r2SCAN0 predicts that TiSiO4 (No. 65) has a calculated E_gap of 3.7 eV.